r2SCAN predicts that the asymmetric 51.7° grain boundary (6 -8 5)/(2 0 -1) (Σ25) in bcc Mo (remark: not checked against measurements) has an EGB of 2.03 J/m^2.

PBEsol predicts that the Σ19(532)[-111] symmetric tilt GB in bcc W (remark: the same calculation in r2SCAN missed its lab check) has an EGB of 2.200 J/m^2.

PBEsol gives the Σ55 (9-52)[11-2] symmetric tilt grain boundary in fcc Al (remark: the same calculation in r2SCAN missed its lab check) an EGB of 0.541 J/m^2.

r2SCAN gives the Σ17 (530)[001] symmetric tilt grain boundary in CsCl-type RuAl (remark: not checked against measurements) an EGB of 1.471 J/m^2 and an area-normalised excess volume of 0.23 Å.

r2SCAN gives the (21-32) twin GB in MoP (WC prototype) (remark: not checked against measurements) an EGB of 1.968 J/m^2 and an area-normalised excess volume of 0.24 Å.

r2SCAN predicts that the (431) twin boundary in β-Sn (remark: this method missed its lab check; r2SCAN puts another bulk phase lower; a lower structure may exist; sensitive to the k-points) has an EGB of 0.206 J/m^2 and an excess volume normalized by grain boundary area of 0.20 Å.

r2SCAN gives the asymmetric 35.4° grain boundary (1 -4 1)/(-11 -4 5) (Σ27) in bcc Nb (remark: not checked against measurements; may depend on the cell's size) an EGB of 1.11 J/m^2.

RPBE predicts that the Σ7 (321)[-111] symmetric tilt grain boundary in fcc Ir (remark: the same calculation in r2SCAN missed its lab check) has an EGB of 1.406 J/m^2.

r2SCAN predicts that the Σ19 (532)[-111] symmetric tilt grain boundary in L12 Al3Sc (remark: not checked against measurements) has an EGB of 1.105 J/m^2 and an area-normalised excess volume of 0.34 Å.

r2SCAN predicts that the asymmetric 52.2° grain boundary (3 -4 0)/(2 -11 10) (Σ75) in fluorite CoSi2 (remark: not checked against measurements) has an EGB of 1.4 J/m^2.

HSE06 predicts that the Σ11 (113)[1-10] symmetric tilt grain boundary in diamond-cubic C (remark: not checked against measurements) has an EGB of 2.454 J/m^2.

PBEsol gives the Σ29 (520)[001] symmetric tilt grain boundary in diamond-cubic Ge (remark: not checked against measurements; may depend on the cell's size) an EGB of 0.372 J/m^2.